DFT results

1. Ge2NPO in Cc, (010) slab, 9.3 Å film: HSE06@PBE computed min. direct gap 2.166 eV
2. ordered PtS0.5Se1.5 in Pm: optB88-vdW DOS within ~0.2 eV of EF 0.100 states/eV per atom